Calculated properties

one additional H atom incorporated in an amorphous MoN matrix, in one cell, at the highest saddle of the easiest endless path, with nearby atoms N 1.39, Mo 1.91, Mo 1.91 Å away | r2SCAN (remark: a learned potential made the glass) | imaginary vibrational frequency of H in the fixed host (lowest of three modes): 989 cm⁻¹ | vibrational frequency of H in the fixed host (middle of three modes): 840 cm⁻¹ | vibrational frequency of H in the fixed host (highest of three modes): 1327 cm⁻¹
one additional H atom incorporated in an amorphous Ti35Si22N43 matrix, in one cell, at the highest saddle of the easiest endless path, with nearby atoms N 1.41, Ti 1.82, Ti 2.19 Å away | r2SCAN (remark: a learned potential made the glass) | imaginary vibrational frequency of H in the fixed host (lowest of three modes): 1058 cm⁻¹ | vibrational frequency of H in the fixed host (middle of three modes): 698 cm⁻¹ | vibrational frequency of H in the fixed host (highest of three modes): 1309 cm⁻¹
one additional H atom incorporated in an amorphous Ta36Si14N50 matrix, in one cell, at the highest saddle of the easiest endless path, with nearby atoms Si 1.55, Ta 1.79, N 2.06 Å away | r2SCAN (remark: a learned potential made the glass) | imaginary vibrational frequency of H in the fixed host (lowest of three modes): 591 cm⁻¹ | vibrational frequency of H in the fixed host (middle of three modes): 1412 cm⁻¹ | vibrational frequency of H in the fixed host (highest of three modes): 2055 cm⁻¹
an extra H atom in amorphous WSi2, in one cell, at the highest saddle of the easiest endless path, with nearby atoms Si 1.74, W 1.81, W 2.24 Å away | r2SCAN (remark: a learned potential made the glass) | imaginary vibrational frequency of H in the fixed host (lowest of three modes): 739 cm⁻¹ | vibrational frequency of H in the fixed host (middle of three modes): 974 cm⁻¹ | vibrational frequency of H in the fixed host (highest of three modes): 1508 cm⁻¹
one additional H atom incorporated in an amorphous Mo2C matrix, top of the lowest-barrier long-range migration path in one cell, molybdenum neighbors at 1.74, 1.77 and 1.77 Å | r2SCAN (remark: a learned potential made the glass) | imaginary vibrational frequency of H in the fixed host (lowest of three modes): 715 cm⁻¹ | vibrational frequency of H in the fixed host (middle of three modes): 1752 cm⁻¹ | vibrational frequency of H in the fixed host (highest of three modes): 2014 cm⁻¹